Computed values

compound, case, method, remark, log10 of the Mo(110)/SiO2 uptake rate ratio at 150 °C, log10 of the Mo(110)/SiO2 uptake rate ratio at 250 °C, log10 of the Mo(110)/SiO2 uptake rate ratio at 350 °C
clean Mo(110) surface versus an a-SiO2 surface with 4.1 OH groups per nm², "initial uptake of dicarbonyl(methylcyclopentadienyl)(nitrosyl)molybdenum after the inhibitor acetylacetone (enol) (100 Pa; a full layer wherever it stays), precursor at 10 Pa", transition-state theory on r2SCAN+rVV10 (no better than guessing on published processes), "this method missed its lab check on sticking probabilities; first steps on ideal surfaces, not a film's selectivity; one patch of a glass that a learned potential made; the slab has a lower form; this approach missed its lab check on selectivity; uptake on Mo(110) is rough", -11.9, -10.3, -9.1